First-principles data

H in place of one Ni atom 0.5 Å below the Ni/Si-terminated NiSi(111) surface, axes b < a < c, H sits at the side of the vacancy, whose formation is included by RPBE on rescaled rev-vdW-DF2 geometries (remark: the same calculation in rev-vdW-DF2 missed its lab check on pure metals; metastable, as the impurity lies lower away from the site) -> substitution energy (H taken from gaseous ½ H2, Ni returned to ferromagnetic solid Ni) 1.46 eV, E$_{segr}$ from a like site at 4.0 Å depth to this site (negative if exothermic) -1.04 eV
cleavage of iodine from surface-bound SiBr$_3$I, with SiBr$_3$ and I both staying adsorbed, on C54-TiSi$_2$(111) terminated by silicon by r2SCAN+rVV10//rev-vdW-DF2 (remark: not checked against measurements) -> reaction energy with each species adsorbed separately -1.18 eV
gaseous WHF3⁺, doublet, cation of: trifluorohydridotungsten by ωB97X-D3(BJ) -> maximum F-W-H angle 104 degrees
the reaction Al(CH3CH(CH2)CH3)(CH3)* → Al(CH3)* + CH3CH(CH2)CH3* on Al-terminated Al3Ti(110) by r2SCAN+rVV10//rev-vdW-DF2 (remark: the same calculation in rev-vdW-DF2 missed its lab check; no saddle, as the path falls straight to the products; the top lies below the separated reactants or products) -> barrier along the proposed path, relative to the adsorbed reactant -0.01 eV